Simulation summary

WSSe (space group R3m) was studied in rVV10, where its mean atomic volume equals 20 A^3/atom.

Fe<sub>3</sub>Co<sub>3</sub>Ni (space group Fmm2) was studied in MACE-MPA-0 (machine-learned potential) (remark: without LO-TO splitting), where its maximum zone-center phonon frequency (no LO-TO splitting) equals 270 cm^-1.

Mg<sub>2</sub>Si (space group Pnma) (4 GPa) was studied in r²SCAN+rVV10, where its DOS near E<sub>F</sub> (about ±0.4 eV) equals 0.157 states/eV per atom.

TiRh<sub>2</sub>Al<sub>5</sub> (space group Cm) was studied in r²SCAN, where its DOS near E<sub>F</sub> (about ±0.2 eV) equals 0.483 states/eV per atom.